Calculated properties

calcium selenite (space group P2₁/c); GGA-PBEsol; computed band gap 4.22 eV